r2SCANh, of the electrons alone, at long wavelengths run on KTlBr₄ (Pnna) finished: optical anisotropy Δn = 0.029, refractive index n = 1.784